* c-BN, C incorporated on the B sublattice neighboring C incorporated on the N sublattice, in the q = 0 charge state: r²SCAN (remark: such values missed their lab check, which had only other elements) ΔE_B(B 1s) relative to the perfect crystal (initial state, mean of 3 atoms 2.0 Å from the defect centre) -1.03 eV, ΔE_B(B 1s) relative to the perfect crystal (initial state, mean of 6 atoms 2.7 Å from the defect centre) 0.16 eV, ΔE_B(B 1s) relative to the perfect crystal (initial state, mean of 2 atoms 3.2 Å from the defect centre) 0.18 eV